{"compound": "O_i near the a-Al2O3/1L-MoS2 interface", "system": "0.4 Å into the monolayer MoS2 from interface 1, bonded to 1 S at charge 0, bonded to 2 Al + 1 H at charge -2", "method": "HSE06+D3(BJ)", "remark": "one site in one model; a metastable level; the defect moves or rebonds away from this site; its depth differs with its charge; this method missed its lab check; includes rebonding", "Franck–Condon level for the -2 → -1 charge change, measured up from the VBM of monolayer MoS2 [eV]": 0.45, "reorganization energy in the final charge state, q = -2 → -1 [eV]": 0.92, "total mass-weighted displacement, -1/-2 [amu^½ Å]": 4.4}